WC run on tetragonal SrMg₂PtZn (space group I4mm) finished: near-Fermi-level density of states (DOS, window half-width ≈ 0.2 eV) = 0.485 states/eV per atom
rev-vdW-DF2 run on ZnGeAs2 (space group P-4m2) finished: near-Fermi-level density of states (DOS, window half-width ≈ 0.2 eV) = 0.061 states/eV per atom
MGGAC run on CaMgAu2 (space group P4/mmm), +3.6% shear strain between [100] and [001] finished: near-Fermi-level density of states (DOS, window half-width ≈ 0.2 eV) = 0.371 states/eV per atom, Fermi-surface average of vF = 8.619 10⁵ m/s
DFT-PBEsol run on orthorhombic ZrTiVN₃ (space group Imm2) finished: near-Fermi-level density of states (DOS, window half-width ≈ 0.2 eV) = 0.552 states/eV per atom, shear modulus (VRH average) = 149.3 GPa, E_VRH = 381.1 GPa, direction-averaged ωp = 5.431 eV, bulk resistivity × MFP, directional mean = 7.884 10⁻¹⁶ Ω m², Poisson's ratio from the Hill-averaged bulk and shear moduli = 0.276
DFT-HSE06 run on YCu4Zn2 (space group I4/mmm), +0.75% biaxial strain in the (001) plane finished: near-Fermi-level density of states (DOS, window half-width ≈ 0.2 eV) = 0.398 states/eV per atom, E_strain = 1.173 meV/atom, ⟨σ∥⟩ (tension positive) = 1.491 GPa
vdW-DF3-opt2 run on cubic Pd₃InC (space group Pm3̄m) finished: near-Fermi-level density of states (DOS, window half-width ≈ 0.2 eV) = 0.391 states/eV per atom
DFT (LDA) run on orthorhombic Sc₄PSb₃ (space group Cmmm) finished: near-Fermi-level density of states (DOS, window half-width ≈ 0.2 eV) = 0.199 states/eV per atom
r²SCAN+rVV10 run on orthorhombic LaNi (space group Cmcm) finished: near-Fermi-level density of states (DOS, window half-width ≈ 0.2 eV) = 0.806 states/eV per atom, Fermi-surface average of vF = 4.127 10⁵ m/s
OFR2 run on orthorhombic YPd (space group Cmcm), -1.2% uniaxial strain along [010] finished: near-Fermi-level density of states (DOS, window half-width ≈ 0.2 eV) = 0.665 states/eV per atom, Fermi-surface average of vF = 4.770 10⁵ m/s, E_strain = 0.660 meV/atom, σ_uniaxial (tensile > 0) = -1.129 GPa
SCAN run on tetragonal RuCuAl (space group P4/nmm) finished: near-Fermi-level density of states (DOS, window half-width ≈ 0.2 eV) = 0.688 states/eV per atom
DFT-PBEsol run on tetragonal Sc₂HfN₃ (space group I4/mmm) finished: near-Fermi-level density of states (DOS, window half-width ≈ 0.2 eV) = 0.173 states/eV per atom, shear modulus (VRH average) = 183.1 GPa, E_VRH = 437.6 GPa, single-crystal elastic constant C11 = 473.8 GPa, single-crystal elastic constant C12 = 134.8 GPa, single-crystal elastic constant C13 = 105.2 GPa
SCAN run on tetragonal CdCuZn₂ (space group P4/mmm) finished: near-Fermi-level density of states (DOS, window half-width ≈ 0.2 eV) = 0.180 states/eV per atom